[LC-ωPBE] Cs4Se2TeS3 (Cc), P1 order with 38% unlike pairs (remark: doubtful: it includes the strain energy of another functional's geometry): E_rel (reference: P1 ordering, 75% unlike pairs) = -0.037 meV per atom